{"compound": "ordered GaP0.25As0.75", "space_group": "Pm, monoclinic", "system": "As_i^0 defect, 32-atom cell", "method": "HSE06", "calculated occupied-unoccupied gap [eV]": 0.000}
{"compound": "RbK2PtO4(1 0 0) surface", "space_group": "I-4m2, tetragonal", "system": "9.5 Å film", "method": "r2SCAN+D3(BJ)-ATM", "work function Φ [eV]": 4.55}
{"compound": "TiMo2NbC4", "space_group": "C2/m, monoclinic", "method": "r2SCAN", "density of electronic states g(E) within roughly 0.2 eV on either side of the Fermi level [states/eV per atom]": 0.251}
{"compound": "RbCuC2 (rubidium copper carbide)", "space_group": "P42/mmc", "system": "K-for-Rb substitution, 1 in 8", "method": "r2SCAN", "substitution energy E_sub [eV]": 0.03}